Computed values

| compound | case | theory | remark | result |
|---|---|---|---|---|
| dehydrated surface of amorphous SiO<sub>2</sub> bearing strained, exposed Si centers and 1.4 free OH groups per square nanometer | reaction O-H* + Hf(NEtMe)4 → O-Hf(NEtMe)3* + HNEtMe (Hf(NEtMe)4 = tetrakis(ethylmethylamido)hafnium), 10 Pa gas pressure, 1.45 nm² cell | transition-state theory on optB88-vdW//r2SCAN+rVV10 | r2SCAN+rVV10 missed its lab check on sticking probabilities; no saddle was found; one patch of a glass that a learned potential made; the path is probably at a poor site; the slab has a lower form | log10 of the net rate per site in s⁻¹, ignoring competing reactions (150 °C) 1.6; log10 of the net rate per site in s⁻¹, ignoring competing reactions (250 °C) 3.9; log10 of the net rate per site in s⁻¹, ignoring competing reactions (350 °C) 4.0 |
| bare W(110) | reaction Mo(cht)(CO)3 → Mo(cht)(CO)2* + CO* (Mo(cht)(CO)3 = tricarbonyl(cycloheptatriene)molybdenum) at a full inhibitor layer of butanethiol (bound by BuSH → C4H9S* + ½ H2; 6.1 per nm²), 1.48 nm² cell, gas at 10 Pa | transition-state theory on optB88-vdW//r2SCAN+rVV10 | not checked against measurements; from a constrained structure, not a true saddle; its electronic state is in doubt; the inhibitors move aside, over an unknown barrier; with estimated vibrations | log10 of the rate constant of the reaction from the adsorbed state in s⁻¹ (250 °C) -66.4 |
| bare (100) face of TiN | reaction Mo(CO)6 → MoC6O6* (in which its C bonds to the surface's N), 1.16 nm² of surface per supercell | RPBE//r2SCAN+rVV10 | not checked against measurements | reaction energy (from the separated reactants to the adsorbed products) 0.98 eV |
| a-HfO<sub>2</sub> (6.7 OH/nm²) | reaction O-H* + HfCl4 → O-HfCl3* + HCl at a full inhibitor layer of benzoic acid (bound by PhCOOH + OH* → C7H5O2* + H2O; 5.0 per nm²), less one molecule per cell,, 10 Pa gas pressure, 1.19 nm² cell | transition-state theory on rev-vdW-DF2//r2SCAN+rVV10 | not checked against measurements; a higher saddle may lie on the way; a surface atom is drawn up, over an unknown barrier; an unconfirmed saddle; one patch of a glass that a learned potential made; the inhibitors move aside, over an unknown barrier; with estimated vibrations | log10 of the net rate per site in s⁻¹, ignoring competing reactions (150 °C) -6.5; log10 of the net rate per site in s⁻¹, ignoring competing reactions (250 °C) -5.4; log10 of the net rate per site in s⁻¹, ignoring competing reactions (350 °C) -4.6 |
| bare Ru(0001) surface | reaction TiBr4 → TiBr4* (between the inhibitors) at a full inhibitor layer of butanethiol (bound by BuSH → C4H9S* + ½ H2; 5.7 per nm²), less one molecule per cell,, 1.57 nm² of surface per supercell | r2SCAN+rVV10 | not checked against measurements; the adsorbed precursor is ionized, so this holds only at about one per cell; the inhibitors move aside, over an unknown barrier; the top may be a constrained point on the way into the layer | activation barrier (from the adsorbed state) 1.17 eV |
| bare Cu(111) surface | reaction [C8H17O3P]H* + RuO4 → [C8H17O3P]RuO3(OH)* at a full inhibitor layer of octylphosphonic acid (bound by OctPO3H2 → PC8H18O3* + ½ H2; 5.4 per nm²), less one molecule per cell,, 1.48 nm² of surface per supercell | r2SCAN+rVV10 | the reference layer relaxed to a lower form | reacting H-O distance at the transition state (shorter of two) 1.18 Å; reacting H-O distance at the transition state (longer of two) 1.24 Å; reacting Ru-O distance at the transition state 2.82 Å |